Computed values

Ti2RuPt5 (space group Pbam), neutral Pt-on-Ru antisite, 32-atom cell; r²SCAN; average outward displacement of the defect's nearest neighbors: 0.029 Å; maximum change in position of a host atom: 0.063 Å
TaAsO5 (space group P4/n), (100) surface, 13.3 Å film; HSE; computed band gap: 4.4 eV
Mg₆ZrS₈ (magnesium zirconium sulfide) (space group I4/mmm), substitutional antimony impurity at the sulfur site (6-fold site), substituted fraction x = 1/16; HSE (remark: doubtful); total spin moment ms of the cell: 1 Bohr magnetons
Ge₃C₂ (space group Imm2); SevenNet-l3i5 (machine-learned potential); average volume per atom: 14 A^3/atom
intermetallic SrPtGa₃(100) slab (space group Cmcm), 9.4 Å thick film; GAM (remark: doubtful: it includes the strain energy of another functional's geometry); surface energy: 0.8 J/m^2
Hg₄Zn₄SeSTe₆ (space group Cm); PET-OMat-S (machine-learned potential); formation enthalpy: -0.3 eV atom⁻¹
intermetallic MoNi₅(101̄0) slab (space group P6̄2m), 15.1 Å thick film; DFT-LDA; E_vac − EF: 5.0 eV
RbSiH₃ (rubidium silanide) (space group P2₁/m), neutral hydrogen vacancy (site 1 of 2), 30-atom host supercell, chemical potentials taken from the elemental phases; r²SCAN; E_form: 1.1 eV
AuCu2Sn3 (space group P-3m1), (10-10) surface, 10.9 Å film; GGA-PBEsol; E_vac − EF: 4.4 eV
intermetallic Ca₃Pd₂(101) slab (space group P4/mbm), 14.5 Å thick film; HSE; computed band gap: 0.0 eV
intermetallic Ba₃Sr₄(101) slab (space group I4/mmm), 14.2 Å thick film; PET-MAD-S 1.6 (machine-learned potential); surface energy: 0.4 J/m^2
CaAg2C2O6 (space group R-3), Na substituting for Ag, 1 in 8; MN15; computed largest energy gap near the Fermi level: 5.498 eV; computed energy gap between occupied and unoccupied states: 5.498 eV
intermetallic MoAu₂ (space group Cmcm); r²SCAN; computed band gap: 0.0 eV
Na₂PtTe₂ (sodium platinum telluride) (space group Cmc2₁), (010) surface, 11.4 Å thick film; GGA-PBEsol; surface energy: 0.4 J/m^2
Mg8La (space group I4/mmm), (110) surface, 13.6 Å film; optB88-vdW (remark: doubtful: it includes the strain energy of another functional's geometry); surface energy: 0.7 J/m^2
intermetallic Nb₄VGa₃ (space group I4/mcm); GGA-PBEsol (remark: without LO-TO splitting); highest phonon wavenumber at q = 0 (without LO–TO splitting): 322 cm⁻¹
Sc5CN4 (space group I4/m), (110) surface, 10.1 Å film; rVV10; average DOS within approximately ±0.2 eV of the Fermi level: 0.309 states/eV per atom
intermetallic Ni₅CuAu₃ (space group Imm2); GGA-PBEsol; average volume per atom: 13 A^3/atom
PtCu4 (space group I4/m); SOGGA; formation enthalpy: -0.1 eV atom⁻¹
Pd₂Si (palladium silicide) (space group P31m), substitutional nickel impurity at the silicon site (site 2 of 2), substituted fraction x = 1/9; AM05 (remark: doubtful: it includes the strain energy of another functional's geometry); substitution energy E_sub: 2.6 eV
intermetallic Hf₂CuIn(100) slab (space group I4/mmm), 11.0 Å thick film; r2SCAN+rVV10; average DOS within approximately ±0.2 eV of the Fermi level: 0.852 states/eV per atom
Cu2CoTi3S8 (space group R-3m), Br substituting for S (next to 1 Cu and 3 Ti), 1 in 16; HSE; total spin moment ms of the cell: 2.974 Bohr magnetons; largest local spin magnetic moment μ_spin: 2.033 Bohr magnetons
Ti₄NiPt₃Ge₄ (titanium nickel platinum germanide) (space group P4̄3m); r²SCAN; formation enthalpy: -0.9 eV atom⁻¹
La₂SeS₃ (space group Pc); r²SCAN; average volume per atom: 24 A^3/atom